Computed values

We ran PBEsol on the (110) surface of RhAl4Ge (space group I41/amd) (4.2 Å film) (remark: doubtful) and found that its DOS near EF (about ±0.2 eV) is 0.379 states/eV per atom.
We ran PBEsol+D3(BJ) on a Ga substitutional on Cd (site 1 of 2) in MgCd₂Sn₃O₆ (space group P1) (1 in 4) and found that its computed largest Eg near the Fermi energy is 1.222 eV and its computed HOMO-LUMO gap is 0.000 eV.
When an As substitutional on vanadium in alpha-V₂O₅ (25% As) is calculated with HSE06 (remark: doubtful: it relaxed to a cell whose proportions differ from the given one's by over 8%), the computed largest Eg near the Fermi energy is 2.569 eV and the computed HOMO-LUMO gap is 2.569 eV. When undoped V2O5 (Pmmn) is measured, the band gap is 2.3 eV.
We ran HSE12s on the (101) surface of CoPt (space group P4/nmm) (10.0 Å film) (remark: doubtful: it includes the strain energy of another functional's geometry) and found that its surface energy is 0.91 J m⁻².
We ran r2SCAN on the (100) face of TiTa (space group P4/nmm) (4.9 Å film) and found that its average nearest-neighbor distance ⟨dNN⟩ is 2.740 Å, its film thickness (nucleus to nucleus) is 3.080 Å and its separation of the closest pair of atoms is 2.733 Å.
We ran HISS on a neutral Y-site vacancy in YAg₅ (space group F-43m) (24-atom cell) and found that its DOS near EF (about ±0.4 eV) is 0.399 states/eV per atom.
When ZnCdSn₂O₆ (space group R3) is calculated with WC (remark: doubtful: it includes the strain energy of another functional's geometry), the energy relative to the composition-weighted average of ZnSnO₃ and CdSnO₃ in their R3c forms is 12.96 meV per atom.
We ran LDA+U on the (010) face of Li₃SbNi₂O₆ (space group C2/m) (8.9 Å film) and found that its ionization energy is 5.67 eV.
We ran PBEsol on the (100) surface of Ta4AlGe (space group I422) (12.5 Å film) and found that its work function φ is 3.93 eV.
When Sc₂Si₂O₇ (space group P2₁/c) is calculated with PBEsol (remark: doubtful), the average electron effective mass is 3.16 m0.
When Li₄S₃OH₄ (space group Pm) is calculated with PBEsol, the harmonic average of the effective mass of holes over crystal directions is 0.867 m0 and the ω_max(Γ) of the simulation cell is 3589 cm⁻¹.
We ran PBEsol on the (010) surface of CdPbAsP (space group Cc) (8.6 Å film) and found that its surface energy is 0.52 J m⁻².
We ran PBEsol on a C substitutional on B in YNi₄B (space group P6/mmm) (25% C) and found that its DOS near EF (about ±0.4 eV) is 0.563 states/eV per atom.
When W₂MoSe₃STe₂ (space group Cm) is calculated with HSE06+D3, the crystal density is 8.548 g/cc, the average nearest-neighbor distance ⟨dNN⟩ is 2.514 Å, the cell parameter a is 17.24 Å, the lattice parameter b is 3.320 Å, the c-axis lattice parameter is 6.991 Å and the β (conventional cell) is 106.4 °.
We ran HSE06 on a neutral Ir-site vacancy in Ca₃Ir₂Ga (space group R-3c) (24-atom cell, from the pure elements) (remark: doubtful: it includes the strain energy of another functional's geometry) and found that its ΔEf is 1.34 eV.
When VNbO4 (space group P2/c) is calculated with r2SCAN+rVV10, the largest atomic spin magnetic moment is 1.609 μB.
When Cu substituting for Co in MnCo2Al (space group Fm-3m) (1 in 16) is calculated with r2SCAN, the DOS near EF (about ±0.4 eV) is 0.582 states/eV per atom, the spin polarization around the Fermi energy is 27.59 %, the total spin magnetic moment of the cell is 34.58 μB and the largest atomic spin magnetic moment is 3.033 μB.
We ran r2SCAN on CoNi5Si6 (space group Pmm2) and found that its DOS near EF (about ±0.4 eV) is 0.260 states/eV per atom.
When Ta₅NbW₆ (space group Immm) is calculated with PBEsol, the formation energy per atom is -0.09 eV/atom.
When the (0001) face of Mn (space group P6₃/mmc) (9.9 Å film) is calculated with LDA, the DOS near EF (about ±0.2 eV) is 1.096 states/eV per atom.
We ran optPBE-vdW on a Sn substitutional on Sb (site 2 of 2) in Ga₅As₂Sb₃ (space group I-4m2) (1 in 9) and found that its computed HOMO-LUMO gap is 0.000 eV.
When Ba₂PbCaSe₃S (space group P1) is calculated with HSE06, the average electron effective mass is 0.45 m0.
We ran r2SCAN on an Ir substitutional on Ge in tetragonal GeO₂ (1 in 16) (remark: doubtful) and found that its substitution energy is 3.24 eV.
We ran PBEsol on a neutral Ta-site vacancy in TaMnPt₂ (space group P4/mmm) (32-atom cell, from the pure elements) and found that its ΔEf is 2.27 eV.